DFT results

Hf$_{0.5}$Zr$_{0.5}$O$_{2}$ (polar orthorhombic Pca2₁) doped with La on 12.5% of the cation sublattice and charge-balanced by vacancies on 3.12% of O sites, (111) film at 0% biaxial strain, one quasi-random Hf14Zr14La4O62 cell, single domain, axis 1 the long one and 3 along the polarization as counted from fluorite; r2SCAN+rVV10 (remark: not checked against measurements); piezoelectric coefficient e$_{31}$: -1.46 C/m²; piezoelectric coefficient e$_{32}$: -1.65 C/m²; piezoelectric coefficient e$_{15}$: 0.16 C/m²; piezoelectric coefficient e$_{24}$: 0.54 C/m²
diamond cubic Si [Fd$\bar{3}$m, No. 227], (H$_{i}$–C$_{i}$) defect complex, charge 0, C1 symmetry, local vibrational mode: the 3rd highest of 7, a bend or wag of H across its bond to C; RPBE at r2SCAN's lattice; harmonic frequency calculated in the 64-atom host supercell with one k-point: 903 cm^-1
Ti(N(CH3)2)2Cl2 adsorbed on N/Ti-terminated TiN(100); r2SCAN+rVV10//rev-vdW-DF2 (remark: the same calculation in rev-vdW-DF2 missed its lab check); adsorption energy (negative values indicate binding): -3.93 eV; energy of formation from Ti(s), CH$_{4}$(g), NH$_{3}$(g), HCl(g) and H$_{2}$(g): -3.62 eV
otherwise H-covered Ge(001)-2×1, reaction Cl* + H* → HCl(g) (recombinative desorption) at neighbouring atoms of two dimers in one row (Ge-Cl and Ge-H), 2.56 nm² cell; r2SCAN+rVV10 (remark: not checked against measurements); reaction energy including product desorption: 2.36 eV
hydroxylated monoclinic ZrO$_{2}$(001) with 7.5×10¹⁴ cm⁻² bridging OH groups, reaction O-H* + Ti(OiPr)4 → O-Ti(OiPr)3* + iPrOH (first ligand exchange), 1.07 nm² cell; transition-state theory on ωB97M-V//r2SCAN+rVV10 (remark: r2SCAN+rVV10 missed its lab check on barriers; crowded by its periodic images; the products lie above the transition state); log₁₀ of the first-order rate constant for reaction from the adsorbed state, in s⁻¹, at 100 °C: 10.0; log₁₀ of the first-order rate constant for reaction from the adsorbed state, in s⁻¹, at 200 °C: 10.5; log₁₀ of the first-order rate constant for reaction from the adsorbed state, in s⁻¹, at 300 °C: 10.9; log₁₀ of the first-order rate constant for reaction from the adsorbed state, in s⁻¹, at 400 °C: 11.1
Cl on O's site in amorphous In-Ga-Zn oxide (In:Ga:Zn = 1:4:1), at an O site originally bonded to Zn at 1.96 Å, Zn at 1.98 Å, Ga at 2.02 Å, In at 2.17 Å; HSE06 hybrid DFT (remark: a learned potential made the glass; not checked against measurements; one site in one model); ΔE for filling V_O with ½Cl$_{2}$ (q = 0 → +1, E$_{F}$ = E$_{CBM}$, negative if favorable): -1.35 eV; ΔE for filling V_O with ½Cl$_{2}$ (q = +2 → +1, E$_{F}$ = E$_{CBM}$, negative if favorable): -1.70 eV
bare monoclinic HfO2(-111), one impact of a neutral 25 eV He atom, incident along the normal, aimed at a point 0.1 Å from the highest Hf atom, on a line that passes 1.69 Å from O at the top and 0.10 Å from Hf 0.9 Å below the top, slab at 0 K, depths below the host's highest atom, negative above it; r2SCAN molecular dynamics (remark: one trajectory, not a mean); projectile depth at 0.4 fs: -2.72 Å; projectile depth at 2.2 fs: -2.07 Å; projectile depth at 4.1 fs: -1.42 Å; projectile depth at 6 fs: -0.77 Å; projectile depth at 8.9 fs: -0.10 Å; projectile depth at 11.4 fs: -0.64 Å
gas-phase reaction TiEt(OMe)3 → Ti(OMe)3 + Et; CCSD(T)//PBE0-D3(BJ); bond dissociation enthalpy at 298 K: 229.2 kJ/mol
Cu2O(100) with 5.6 bridging OH per nm² (a model of copper's native oxide), inhibitor layer of acetylacetone (enol) (bound by Hacac + OH* → C5H7O2* + H2O), 1.43 nm² cell; HSE06-D3(BJ)//r2SCAN+rVV10 (remark: r2SCAN+rVV10 missed its lab check on layers' densities and losses); differential reaction energy per molecule between coverages of 0 and 0.7 nm⁻²: -0.29 eV; differential reaction energy per molecule between coverages of 0.7 and 1.4 nm⁻²: -0.34 eV; differential reaction energy per molecule between coverages of 1.4 and 2.1 nm⁻²: -0.41 eV; differential reaction energy per molecule between coverages of 2.1 and 2.8 nm⁻²: -0.51 eV; differential reaction energy per molecule between coverages of 2.8 and 3.5 nm⁻²: 1.30 eV
surface reaction CFO_ads → CF_ads + O_ads on single-crystal Rh(211); harmonic transition-state theory on rev-vdW-DF2 (remark: this method missed its lab check on barriers); log10 of the forward rate coefficient in s⁻¹ at 200 °C: -0.3; log10 of the forward rate coefficient in s⁻¹ at 300 °C: 1.8; log10 of the forward rate coefficient in s⁻¹ at 400 °C: 3.4; log10 of the reverse rate constant in s⁻¹ at 300 °C, per site at unit coverages: 1.2
gaseous InH2(tBu), name: (tert-butyl)dihydridoindium; ωB97X-D3(BJ); central atom–ligand distance d(In–H): 1.731 Å; central atom–ligand distance d(In–C): 2.166 Å; smallest angle subtended at indium by its carbon and hydrogen neighbours: 119 °; largest carbon–indium–hydrogen bond angle: 121 °; ∠H–In–H: 119 °
surface reaction PtO$_{2}$_ads → PtO_ads + O_ads on single-crystal Pt(111); optB88-vdW//rev-vdW-DF2 (remark: this method puts whole depositions too far uphill); energy change of the surface reaction, each species adsorbed on its own: 0.17 eV
bare (111) face of copper, reaction [C11H19O2]* + HfCp(NMe2)3 → NMe2* + [C11H19O2]Hf(C5H5)(NMe2)2* (HfCp(NMe2)3 = (cyclopentadienyl)tris(dimethylamido)hafnium) at a full inhibitor layer of 2,2,6,6-tetramethyl-3,5-heptanedione (enol) (bound by Hthd → C11H19O2* + ½ H2; 1.3 per nm²), 1.48 nm² cell, gas at 10 Pa; transition-state theory on optB88-vdW//r2SCAN+rVV10 (remark: not checked against measurements; from a constrained structure, not a true saddle; the top may be a constrained point on the way into the layer; with estimated vibrations); log10(k/s⁻¹) from the adsorbed state at 250 °C: -2.2
low-density a-InGaZnO$_{4}$ (ρ = 5.53 g/cm³), O atom (bonded to 1 In, 1 Ga and 1 Zn; 2.84 Å from the defect) at interstitial H (charge -1; as H on metal; nearest metals In at 1.8 Å, In at 2.0 Å, In at 3.3 Å, Zn at 3.4 Å and Ga at 3.4 Å); HSE06 on r2SCAN geometries (remark: such values missed their lab check; a learned potential made the glass; usually not the lowest form at this charge); C_Q(¹⁷O): 4.85 MHz
bare α-quartz SiO2(0001), closed by siloxane bridges, surface O atom (bonded to 2 Si; 0.1 Å below the surface's top heavy atom; one of 21 alike); HSE06 ΔSCF on r2SCAN+rVV10 geometries (remark: its lab check passed, but had no case like this); O 1s CEBE (vs. vacuum, calibrated to one measured line): 538.63 eV; O 1s core-level shift with respect to the substrate line: 0.33 eV
amorphous ternary oxide containing indium and gallium in a mole ratio of 3 to 1, O atom (bonded to 2 In and 1 Ga at 1.85 to 2.17 Å), defect-free, quenched sample 2; HSE06 on r2SCAN geometries (remark: such values missed their lab check; a learned potential made the glass); C_Q(¹⁷O): 5.94 MHz